## ordered ZrGa₁.₅Al₁.₅ (space group No. 47)
r2SCAN results
imaginary part of the dielectric constant due to interband transitions at 3 eV: 21
imaginary part of the dielectric constant due to interband transitions at 5 eV: 14

## Li2USn3Se6 (space group C2/m)
HSE06 results
computed E_g: 1.29 eV

## FrAlTe₂ (space group No. 15)
HSE06 results
computed E_g: 2.70 eV

## Cr₅Rh₆Zn (space group No. 71)
r2SCAN results
magnetic moment per atom: 0.00 μ_B/atom